Simulation summary

r2SCAN+rVV10 run on wurtzite-structure AlN with an overall cation-site La fraction of 25% and the dopants placed only in every other basal plane, relaxed lattice, Al36La12N48 simulation cell, single ferroelectric domain (remark: this method missed its lab check) finished: d33 = 4.0 pm/V, d31 = -2.2 pm/V, d15 = -23.4 pm/V, piezoelectric strain coefficient d33,f of a laterally clamped film, along c = 2.47 pm/V
RPBE//r2SCAN+rVV10 run on initially bare (10-10)-oriented AlN after a surface uptake of 9.7 × 10¹⁴ HCl/cm², removal of one surface atom as NH3(g), cell area 0.93 nm² (remark: not checked against measurements; a rebuilt layer, which a real surface needn't reach; an upper bound) finished: energy required for removal at the least strongly held site found, any ligands being taken from the surface = 1.50 eV
r²SCAN run on HfZrO4 (Pc), interstitial hydrogen adjacent to fluorine incorporated on the oxygen sublattice, polar orthorhombic phase, Hf and Zr in alternate (001) planes, charge 0, at a 3-fold site of O, C1 symmetry, local vibrational mode: the 3rd highest of 3 finished: proportion of the vibrational mode's kinetic energy localised on the hydrogen of the defect = 0.89, modal KE fraction (O neighbour, 2.20 Å from defect H) = 0.04, modal KE fraction (O neighbour, 2.26 Å from defect H) = 0.03
r2SCAN-D4//ωB97X-D3(BJ) run on gaseous RuI, name: ruthenium monoiodide (remark: not checked against measurements) finished: IP_vert = 7.66 eV, adiabatic ionisation potential (AIP) = 7.66 eV, adiabatic electron affinity (EA_a) = 1.65 eV
r2SCAN+rVV10//rev-vdW-DF2 run on reaction step RhCl3* + Al(N(CH3)2)2* → RhCl2* + Al(N(CH3)2)2Cl* on RhAl(110) with both Al and Rh in the terminating layer (remark: the same calculation in rev-vdW-DF2 missed its lab check; the path may rise further; only an estimate, as no saddle converged) finished: activation energy E_a (reference: reactants adsorbed separately) = 0.35 eV
B3LYP-D4/C-PCM run on third transition state for Si–N bond cleavage by aqueous H3PO4 in the silicon nitride cluster model Si(NH2)3-NHSi(OH)3, 3 further explicit waters, etchant at 1 mol/L, associative path; at this point: H transfer finished: Si–N(leaving group) distance = 1.996 angstrom, imaginary frequency magnitude = 905 cm-1
r²SCAN run on a-InGaZnO4 model prepared by cooling at 3 K/ps, metal atom (of those within 4 Å) whose 1s level changes most at interstitial H (charge +1) (remark: such values missed their lab check; a learned potential made the glass; most sites include a lasting rearrangement of the glass) finished: average magnitude of C_Q(⁶⁷Zn) over 6 such Zn sites = 25.9 MHz, ⁶⁷Zn C_Q magnitude (min of 6 Zn sites) = 16.9 MHz, ⁶⁷Zn C_Q magnitude (max of 6 Zn sites) = 43.7 MHz, 1σ spread in the magnitude of C_Q(⁶⁷Zn) across 6 Zn sites = 9.6 MHz
HSE06 run on 4H-SiC, interstitial oxygen adjacent to boron incorporated on the silicon sublattice, 4H polytype, charge 0, spin 1/2, on the hexagonal site of Si, about C1 symmetry, nucleus: B with 1 O at 1.38 Å and 2 C at 1.59 Å, part of the defect, 2.59 Å from the atom with the most spin (remark: in a test radical the isotropic part was over 25% off the all-electron value) finished: smallest-magnitude principal value of the ¹¹B hyperfine tensor = 2.40 MHz, intermediate-magnitude principal value of the ¹¹B hyperfine tensor = -3.96 MHz, largest-magnitude principal value of A(¹¹B) = -4.57 MHz, core-polarization contribution to the ¹¹B isotropic hyperfine coupling constant = -0.03 MHz